Compound & System & Functional & Remark & Result \\
\hline
SiH4 adsorbed at aminated monoclinic HfO2(001) (bridging NH2: 3.8 nm⁻², bridging OH: 3.8 nm⁻²) & associative (non-dissociative) adsorption at 0.95 nm⁻² & rev-vdW-DF2//r2SCAN+rVV10 & not checked against measurements; the surface is metastable, as it has a lower form & E_ads (negative for stable adsorption) -0.28 eV \\
H adatom on a bare Ir(111) slab & areal density of adsorbates: 0.98 nm⁻² & vdW-DF2 & the same calculation in r2SCAN+rVV10 missed its lab check & E_ads (negative for stable adsorption) -2.71 eV; ΔE_ads relative to ½ H2(g) -0.26 eV \\
TiF4 surface species on C54-TiSi2(131) with Si and Ti in the outermost layer (axis lengths a < b < c) & - & optB88-vdW//rev-vdW-DF2 & the same calculation in rev-vdW-DF2 missed its lab check; some starts fell apart, so it may be short-lived & adsorption energy (negative values indicate binding) -2.68 eV; reaction energy of formation from solid titanium, gaseous HF and gaseous H2 -8.66 eV \\
HCOOH(ads) on Ru(0001) precovered with cyclopentadienyl (Cp) groups at 1.9 per nm² & surface cell area 1.59 nm² & RPBE//rev-vdW-DF2 & the same calculation in rev-vdW-DF2 missed its lab check on clean surfaces & adsorption energy (negative values indicate binding) 0.08 eV \\
iPrOH adsorbed on fluorinated α-Al2O3(0001), with 15.3 bridging F per nm² & coverage 0.73 per nm², intact & RPBE-D3//r2SCAN+rVV10 & not checked against measurements & E_ads (negative for stable adsorption) -0.28 eV \\
MeSH adsorbed on β-Si3N4(0001) with 6.0 NH2 and 6.0 NH per nm² & associative (non-dissociative) adsorption at 0.67 nm⁻² & ωB97M-V//r2SCAN+rVV10 & not checked against measurements & E_ads (negative for stable adsorption) -0.38 eV \\
P(OMe)3 adsorbed on α-cristobalite SiO2(101) with 4.9 single silanols per nm² & associative (non-dissociative) adsorption at 0.61 nm⁻² & RPBE-D3//r2SCAN+rVV10 & the same calculation in r2SCAN+rVV10 missed its lab check & E_ads (negative for stable adsorption) -0.74 eV \\
adsorbed NH3 on unpassivated Si(100) with a p(2×2) buckled-dimer reconstruction & associative (non-dissociative) adsorption at 0.85 nm⁻² & r2SCAN+rVV10 & this method missed its lab check & E_ads (negative for stable adsorption) -1.64 eV \\
CO/chlorinated rutile-TiO2(110) (Cl_t 2.6 nm⁻², Cl_br 2.6 nm⁻²) & associative (non-dissociative) adsorption at 0.87 nm⁻² & rev-vdW-DF2//r2SCAN+rVV10 & not checked against measurements; depends on the slab's thickness & E_ads (negative for stable adsorption) -0.51 eV \\
Mo(NMe2)4 adsorbed on diamond(100)-(2×1), with one H on each dimer atom & associative (non-dissociative) adsorption at 0.99 nm⁻² & RPBE-D3//r2SCAN+rVV10 & not checked against measurements & E_ads (negative for stable adsorption) -0.61 eV \\
adsorption structure of TiBr4 on unterminated cubic TaN(100), distorted & associative (non-dissociative) adsorption at 0.65 nm⁻² & vdW-DF2 & the same calculation in r2SCAN+rVV10 missed its lab check; the clean slab has a lower form in this method; the thin slab distorts; the surface is metastable, as it has a lower form & E_ads (negative for stable adsorption) -3.54 eV \\
RuCp2 adsorbed on fluorinated bixbyite In2O3(111), with 3.4 bridging F per nm² & coverage 0.56 per nm², intact & ωB97M-V//r2SCAN+rVV10 & not checked against measurements & E_ads (negative for stable adsorption) -1.25 eV \\